When Zn substituting for Ge in α-quartz GeO2 (P3_121) is calculated with r²SCAN (remark: this charge state isn't settled), the shortest Zn–O separation, defect charge 0 is 1.85 Å and the off-center displacement of Zn (charge state 0) is 0.11 Å.
When the reaction SiH4(g) + H* → SiH3* + H2(g) (exchange with a surface group; the molecule's Si atom gives one of its own H atoms to the leaving group, and takes the surface's) at a surface Ge atom on H-covered Ge(001)-2×1 (2.56 nm² surface cell) is calculated with rev-vdW-DF2//r2SCAN+rVV10 (remark: not checked against measurements), the Ea from the adsorbed state is 2.29 eV, the transition-state energy relative to the separated reactants is 2.10 eV, the reverse activation barrier measured from the adsorbed final state is 2.44 eV and the overall activation energy, largest rise from any state to a later one, with desorption included is 2.29 eV.
We ran r²SCAN on tetragonal (P42/nmc) ZrO2 with Al on 6.25% of the cation sites, compensating vacancies on 1.56% of the O sites and uncompensated vacancies on 1.56% of the O sites (stress-free, one quasi-random Zr30Al2O62 cell) (remark: the same calculation in r2SCAN+rVV10 missed its lab check) and found that its orientationally averaged static dielectric constant, clamped cell is 45.3, its minimum principal value of the static relative permittivity tensor at fixed strain is 19.4, its ε2^S (static, ε1^S ≤ ε2^S ≤ ε3^S, principal values) is 49.2 and its greatest principal value of the static relative permittivity tensor at zero strain change is 67.3.
When the reaction O-H* + O-ZrCl3* → (O)2ZrCl2* + HCl (later ligand exchange; following O-H* + ZrCl4 → O-ZrCl3* + HCl; the grafted Zr is bonded to one O and one OH of the surface) on amorphous InGaZnO4 with an areal OH density of 6.9 groups/nm² (1.16 nm² surface cell) is calculated with HSE06-D3(BJ)//r2SCAN+rVV10 (remark: not checked against measurements; one patch of a glass that a learned potential made), the reaction energy to the separated products is 1.49 eV.
We ran RPBE on r2SCAN+rVV10 geometries on Cs adatom on free-standing graphene with a F-passivated six-atom pore (one ring missing), one F on each of the 6 rim atoms (remark: the same calculation in r2SCAN+rVV10 missed its lab check) and found that its −ΔE_ads at the most stable site, relative to the free atom is 1.32 eV, its ΔETS for atom permeation, referenced to the gas-phase atom is 1.83 eV, its most favorable site energy, adatom on the perfect sheet as reference is -0.22 eV and its energy at the through-sheet saddle point with respect to an adatom on the defect-free sheet is 2.92 eV.
When the reaction [C2H3O2]* + Ru(EtCp)2 → EtCp* + [C2H3O2]Ru(EtCp) (Ru(EtCp)2 = bis(ethylcyclopentadienyl)ruthenium) at a full inhibitor layer of acetic acid (bound by AcOH + OH* → C2H3O2* + H2O; 3.4 per nm²), less one molecule per cell, on amorphous SiO2 with 4.1 OH per nm² (1.45 nm² cell) is calculated with rev-vdW-DF2//r2SCAN+rVV10 (remark: not checked against measurements; from a constrained structure, not a true saddle; one patch of a glass that a learned potential made; the slab has a lower form), the transition-state energy relative to the separated reactants is 2.23 eV and the activation barrier relative to the adsorbed state is 2.92 eV.
When an O vacancy in amorphous In-Ga-Zn oxide (In:Ga:Zn = 1:4:1) (174-atom sample no. 6, Fermi level at the conduction band minimum, against ½O2) is calculated with HSE06 (relaxed in HSE06) (remark: a learned potential made the glass; not checked against measurements; the highest saddle's energy is only estimated), the E_f + Em (lowest formation energy, long-range migration barrier), q = +2 is 4.98 eV.
When the etch step (*Si)SiF3 + HF(g) + HF(g) → *SiH + HF(g) + SiF4(g) (HF breaking the last Si-Si back bond, with a second HF as the proton's relay; once the site has reacted with 2 HF) on Si(111) with one H on each top Si atom (1.15 nm² surface cell) is calculated with RPBE//r2SCAN+rVV10 (remark: r2SCAN+rVV10 missed its lab check on barriers), the Ea from the adsorbed state is 2.01 eV, the transition-state energy relative to the separated reactants is 1.74 eV and the reverse activation barrier relative to an intermediate is 3.49 eV.